{"compound": "CoPt6Ni5", "space_group": "Cmmm", "method": "DFT (PBEsol)", "lattice constant a [Å]": 3.783, "lattice constant b [Å]": 11.38, "lattice constant c [Å]": 7.177, "density [g/cm³]": 16.37, "mean distance to the nearest neighbour [Å]": 2.600, "shortest distance between two atoms [Å]": 2.588}
{"compound": "CuHg₂AlTe₄", "space_group": "Pmn2₁", "method": "r2SCAN meta-GGA", "lattice constant a [Å]": 8.826, "lattice constant b [Å]": 7.712, "lattice constant c [Å]": 7.328}
{"compound": "BaCa₂Au₂", "space_group": "Cmc2₁", "system": "Sr dopant on a Ba site, substituted fraction x = 1/6", "method": "r2SCAN meta-GGA", "lattice constant a [Å]": 4.373, "lattice constant b [Å]": 14.74, "lattice constant c [Å]": 9.784, "mean distance from the doped site to its 18 nearest neighbours [Å]": 3.976, "change in volume per atom [%]": -0.490}
{"compound": "Co₃NiAl₃", "space_group": "R3m", "system": "Ru dopant on a Co site (site 1 of 3), with 8.33% ruthenium", "method": "DFT (PBEsol)", "lattice constant a [Å]": 2.651, "lattice constant c [Å]": 41.97, "mean distance from the doped site to its 12 nearest neighbours [Å]": 2.574, "change in volume per atom [%]": 1.414}
{"compound": "V₃Mo", "space_group": "Fm3̄m", "system": "Nb dopant on a Mo site, substituted fraction x = 1/8", "method": "r2SCAN meta-GGA", "lattice constant a [Å]": 6.053, "mean distance from the doped site to its 8 nearest neighbours [Å]": 2.662, "change in volume per atom [%]": 0.677}
{"compound": "Pt₁₃Ag₃", "space_group": "P6̄m2", "system": "Ni dopant on a Pt site (next to 2 Ag and 10 Pt), substituted fraction x = 1/26", "method": "DFT (PBEsol)", "lattice constant a [Å]": 5.528, "lattice constant c [Å]": 9.173, "mean distance from the doped site to its 12 nearest neighbours [Å]": 2.754, "change in volume per atom [%]": -0.744}
{"compound": "U2N3", "space_group": "P-3m1", "system": "Hf substituting for U, 1 in 12", "method": "DFT (PBEsol)", "lattice constant a [Å]": 3.645, "lattice constant c [Å]": 5.649, "mean distance from the doped site to its 7 nearest neighbours [Å]": 2.315, "change in volume per atom [%]": -1.130}
{"compound": "TaMoAs₄", "space_group": "Cm", "system": "Nb dopant on a Ta site, substituted fraction x = 1/6", "method": "r2SCAN meta-GGA", "lattice constant a [Å]": 9.216, "lattice constant b [Å]": 3.381, "lattice constant c [Å]": 7.754, "mean distance from the doped site to its 11 nearest neighbours [Å]": 2.843, "change in volume per atom [%]": -0.027}
{"compound": "WTi₃C₄", "space_group": "I4/mmm", "system": "Re dopant on a W site, substituted fraction x = 1/4", "method": "r2SCAN meta-GGA", "lattice constant a [Å]": 4.315, "lattice constant c [Å]": 8.650, "mean distance from the doped site to its 6 nearest neighbours [Å]": 2.172, "change in volume per atom [%]": -0.373}
{"compound": "Ir₂CuZn₃", "space_group": "P2/m", "method": "r2SCAN meta-GGA", "lattice constant a [Å]": 4.125, "lattice constant b [Å]": 3.100, "lattice constant c [Å]": 6.552, "density [g/cm³]": 13.45, "mean distance to the nearest neighbour [Å]": 2.553, "mean distance from Cu to its 14 nearest neighbours [Å]": 2.743}
{"compound": "AsSeCl", "space_group": "C2/m", "method": "rVV10", "lattice constant a [Å]": 12.50, "lattice constant b [Å]": 3.787, "lattice constant c [Å]": 6.574}
{"compound": "K2CdSnS4", "space_group": "C2", "system": "I substituting for S (site 2 of 2), 25% I", "method": "HSE06 hybrid DFT", "lattice constant a [Å]": 9.467, "lattice constant b [Å]": 9.325, "lattice constant c [Å]": 7.229, "mean distance from the doped site to its 2 nearest neighbours [Å]": 3.221, "change in volume per atom [%]": 10.66}
{"compound": "L12-ordered Au₃Cu", "system": "Al dopant on an Au site, substituted fraction x = 1/24", "method": "r2SCAN meta-GGA", "lattice constant a [Å]": 4.004, "mean distance from the doped site to its 12 nearest neighbours [Å]": 2.787, "change in volume per atom [%]": -0.578}
{"compound": "orthorhombic magnesium silicon nitride", "system": "Sb dopant on a Mg site, with 12.5% antimony", "method": "HSE06 hybrid DFT", "lattice constant a [Å]": 5.292, "lattice constant b [Å]": 6.538, "lattice constant c [Å]": 5.062, "mean distance from the doped site to its 4 nearest neighbours [Å]": 2.397, "change in volume per atom [%]": 3.565}
{"compound": "PdAu₅In₂", "space_group": "Pbam", "system": "Sn dopant on an In site, substituted fraction x = 1/8", "method": "r2SCAN meta-GGA", "lattice constant a [Å]": 5.850, "lattice constant b [Å]": 11.96, "lattice constant c [Å]": 4.118, "mean distance from the doped site to its 12 nearest neighbours [Å]": 2.957, "change in volume per atom [%]": 0.363}
{"compound": "Nb₁₄WPt", "space_group": "Cmmm", "method": "r2SCAN meta-GGA", "lattice constant a [Å]": 6.533, "lattice constant b [Å]": 9.371, "lattice constant c [Å]": 9.193}
{"compound": "TiNb₂Al₂", "space_group": "P4/mbm", "system": "Hf dopant on a Ti site, substituted fraction x = 1/6", "method": "r2SCAN meta-GGA", "lattice constant a [Å]": 7.047, "lattice constant c [Å]": 3.453, "mean distance from the doped site to its 14 nearest neighbours [Å]": 3.093, "change in volume per atom [%]": 0.816}
{"compound": "Au₃Zn", "space_group": "P6̄m2", "method": "r2SCAN meta-GGA", "lattice constant a [Å]": 2.954, "lattice constant c [Å]": 8.903}
{"compound": "CrIr₅", "space_group": "Cmmm", "system": "Mn dopant on a Cr site, substituted fraction x = 1/6", "method": "DFT (PBEsol)", "lattice constant a [Å]": 3.793, "lattice constant b [Å]": 11.35, "lattice constant c [Å]": 3.799, "mean distance from the doped site to its 12 nearest neighbours [Å]": 2.675, "change in volume per atom [%]": 0.017}
{"compound": "ZrRh2Cu", "space_group": "P4/mmm", "method": "r2SCAN meta-GGA", "lattice constant a [Å]": 4.012, "lattice constant c [Å]": 3.667}
{"compound": "Ti₄VO₈", "space_group": "C2/m", "system": "Mn dopant on a Ti site (site 3 of 3), substituted fraction x = 1/8", "method": "r2SCAN meta-GGA", "remark": "doubtful: the run may have ended in a false, metastable or unconverged electronic or spin state", "lattice constant a [Å]": 9.936, "lattice constant b [Å]": 5.847, "lattice constant c [Å]": 5.744, "mean distance from the doped site to its 6 nearest neighbours [Å]": 1.944, "change in volume per atom [%]": -1.216}
{"compound": "nickel orthosilicate spinel", "system": "C dopant on an O site, with 3.12% carbon", "method": "r2SCAN meta-GGA", "lattice constant a [Å]": 8.047, "mean distance from the doped site to its nearest neighbour [Å]": 1.896, "change in volume per atom [%]": 0.209}
{"compound": "AuCr₄GaS₈", "space_group": "F4̄3m", "method": "DFT (PBEsol)", "remark": "not the ground state", "lattice constant a [Å]": 9.949}
{"compound": "La₂YIn₃S₆", "space_group": "C2/m", "method": "HSE06 hybrid DFT", "lattice constant a [Å]": 7.205, "lattice constant b [Å]": 12.47, "lattice constant c [Å]": 7.835, "density [g/cm³]": 4.478, "mean distance to the nearest neighbour [Å]": 2.893, "β of the conventional cell [°]": 107.8}